Simulation summary

At the PBEsol level, Cu3Mg (space group Pm-3m) (on the lattice of Cu3Ag) shows an average nearest-neighbor distance of 2.627 Å and a mean distance between the magnesium site and the 12 closest atoms of 2.627 Å.
At the r2SCAN level, PdZnO2 (space group R-3m) (+3.6% shear strain between [1-100] and [0001]) shows an average nearest-neighbor distance of 1.952 Å, a shortest O–neighbor distance in the first coordination shell of 1.928 Å and a distance from O to its farthest first-shell neighbor of 2.055 Å.
At the PBEsol level, Ag1 In1 Se2 (space group #113) (using the YAgSe2 cell parameters) shows an average nearest-neighbor distance of 2.676 Å and a mean distance between the indium site and the 6 closest atoms of 2.827 Å.
At the r2SCAN level, Au2 Bi1 In1 Ni1 (space group #156) (using the PdAu2InBi cell parameters) shows an average nearest-neighbor distance of 2.661 Å and a mean radius of the first coordination shell around the nickel site of 2.804 Å.
At the HSE06 level, F3 In2 P3 Sc2 (space group #5) (+3% uniaxial deformation along [010], cell otherwise fixed) shows an average nearest-neighbor distance of 2.275 Å, a shortest P–neighbor distance in the first coordination shell of 2.461 Å and a distance from P to its farthest first-shell neighbor of 2.753 Å.
According to r2SCAN, As3 Ga5 P2 (space group #119) (using the In5P2As3 cell parameters) has an average nearest-neighbor distance of 2.604 Å and a mean distance between the gallium site and the 4 closest atoms of 2.610 Å.
According to rVV10, Cl1 Fe1 O1 (space group #13) (using the FeOBr cell parameters) has an average nearest-neighbor distance of 2.082 Å and a mean distance between the chlorine site and the 2 closest atoms of 2.399 Å.
At the r2SCAN level, Co5 Ta1 Zn4 (space group #123) (using the TaPd5Zn4 cell parameters) shows an average nearest-neighbor distance of 2.668 Å and a mean distance between the cobalt site and the 12 closest atoms of 2.738 Å.
At the HSE06 level, ZnHg2S2Se (space group Cmc21) (on the lattice of CdHg2S2Se) shows an average nearest-neighbor distance of 2.509 Å and a mean distance between the zinc site and the 4 closest atoms of 2.483 Å.
According to HSE06+D3, Br2 F1 La1 (space group #194) (using the LaFI2 cell parameters) has an average nearest-neighbor distance of 2.808 Å and a mean distance between the bromine site and the 6 closest atoms of 3.142 Å.
According to PBEsol, ZrMnGe (space group I4/mmm) (+2.25% uniaxial strain along [001], other dimensions held) has an average nearest-neighbor distance of 2.584 Å, a shortest Zr–neighbor distance in the first coordination shell of 2.739 Å and a distance from Zr to its farthest first-shell neighbor of 3.005 Å.
According to r2SCAN, Ag1 Co1 Ru1 (space group #25) (using the RuIrCo cell parameters) has an average nearest-neighbor distance of 2.564 Å and a mean distance between the silver site and the 12 closest atoms of 2.657 Å.
According to PBEsol, Co1 F6 Pt1 (space group #148) (remark: doubtful) has an average nearest-neighbor distance of 1.968 Å.
According to r2SCAN, YbIn2O4 (space group C2/m) (+1.5% shear strain between [0001] and [1-100]) has an average nearest-neighbor distance of 2.084 Å, a shortest O–neighbor distance in the first coordination shell of 1.988 Å and a distance from O to its farthest first-shell neighbor of 2.302 Å.
According to r²SCAN+D3(BJ), C2H6S2 (space group P212121) (+3% shear strain between [100] and [010]) has an average nearest-neighbor distance of 1.192 Å, a shortest C–neighbor distance in the first coordination shell of 1.088 Å and a distance from C to its farthest first-shell neighbor of 1.092 Å.
At the r²SCAN+D3(BJ) level, C4N5S3 (space group P-1) (+2% uniaxial strain along [010], other dimensions held) shows an average nearest-neighbor distance of 1.428 Å, a shortest S–neighbor distance in the first coordination shell of 1.619 Å and a distance from S to its farthest first-shell neighbor of 1.728 Å.
According to HSE06, Hf1 O8 Si2 Zr1 (space group #111) (using the HfZrTi2O8 cell parameters) has an average nearest-neighbor distance of 1.926 Å and a mean distance between the silicon site and the 4 closest atoms of 1.887 Å.
According to HSE06, α-PbO2-type SnO2 (space group #60) (+2.4% uniaxial deformation along [001], cell otherwise fixed) has an average nearest-neighbor distance of 2.048 Å, a shortest Sn–neighbor distance in the first coordination shell of 2.048 Å and a distance from Sn to its farthest first-shell neighbor of 2.108 Å.
According to r2SCAN, In3Ga2BSb6 (space group P3m1) (+2% biaxial strain in the (11-20) plane, other dimensions held) has an average nearest-neighbor distance of 2.658 Å, a shortest In–neighbor distance in the first coordination shell of 2.795 Å and a distance from In to its farthest first-shell neighbor of 2.878 Å.
At the r²SCAN+D3(BJ) level, O11 Sc2 Si4 (space group #2) (+1.6% uniaxial deformation along [100], cell otherwise fixed) shows an average nearest-neighbor distance of 1.670 Å, a shortest Sc–neighbor distance in the first coordination shell of 1.820 Å and a distance from Sc to its farthest first-shell neighbor of 2.090 Å.
At the HSE06 level, Al2 Cu1 P1 Se2 (space group #119) (using the CuAl2PTe2 cell parameters) shows an average nearest-neighbor distance of 2.510 Å and a mean distance between the selenium site and the 4 closest atoms of 2.561 Å.
According to r2SCAN, Ba1 Sb1 Y1 (space group #139) (using the BaYBi cell parameters) has an average nearest-neighbor distance of 3.417 Å and a mean distance between the antimony site and the 9 closest atoms of 3.520 Å.
At the r2SCAN level, As1 Pd2 (space group #36) (-3.6% biaxial (001) strain at constant perpendicular cell length) shows an average nearest-neighbor distance of 2.511 Å, a shortest As–neighbor distance in the first coordination shell of 2.476 Å and a distance from As to its farthest first-shell neighbor of 2.699 Å.
According to HSE06, Ag4 S6 Si1 Sn1 (space group #8) (shear strain of +3% between the [100] and [010] directions) has an average nearest-neighbor distance of 2.328 Å and a shortest S–neighbor distance in the first coordination shell of 2.087 Å.
At the HSE06 level, Cd2 Mg1 Se3 (space group #71) (using the Ca2MgSe3 cell parameters) shows an average nearest-neighbor distance of 2.862 Å and a mean distance between the cadmium site and the 6 closest atoms of 2.912 Å.
At the PBEsol level, CrCo2Sn (space group Fm-3m) (on the lattice of CrRh2Sn) shows an average nearest-neighbor distance of 2.688 Å and a mean distance between the cobalt site and the 8 closest atoms of 2.688 Å.
According to HSE06, Ge1 Se1 Sn1 Te1 (space group #160) (+2% biaxial (10-10) strain at constant perpendicular cell length) has an average nearest-neighbor distance of 2.828 Å, a shortest Te–neighbor distance in the first coordination shell of 2.835 Å and a distance from Te to its farthest first-shell neighbor of 2.854 Å.
At the PBEsol level, tetragonal Ta5Si3 shows an average nearest-neighbor distance of 2.605 Å, a unit-cell edge length a of 9.924 Å and a mean radius of the first coordination shell around the tantalum site of 2.930 Å. In experiments on it, a = 9.88, c = 5.06 Å (β, W5Si3 type).
At the r2SCAN level, Sc2Nb2Fe2SiGe3 (space group Cm) (+1.5% biaxial strain in the (100) plane, other dimensions held) shows an average nearest-neighbor distance of 2.465 Å, a shortest Si–neighbor distance in the first coordination shell of 2.246 Å and a distance from Si to its farthest first-shell neighbor of 2.790 Å.
According to r²SCAN+D3(BJ), cyclododecasulfur (S) (+3% biaxial (001) strain at constant perpendicular cell length) has an average nearest-neighbor distance of 2.052 Å, a shortest S–neighbor distance in the first coordination shell of 2.051 Å and a distance from S to its farthest first-shell neighbor of 2.054 Å.
At the r2SCAN level, Ge2 Ti1 Zr2 (space group #127) (using the Zr2TiSi2 cell parameters) shows an average nearest-neighbor distance of 2.630 Å and a mean distance between the germanium site and the 9 closest atoms of 2.727 Å.
According to HSE06, Cs1 Sb1 Te2 (space group #160) (shear strain of +1.2% between the [0001] and [11-20] directions) has an average nearest-neighbor distance of 3.262 Å, a shortest Te–neighbor distance in the first coordination shell of 3.086 Å and a distance from Te to its farthest first-shell neighbor of 3.097 Å.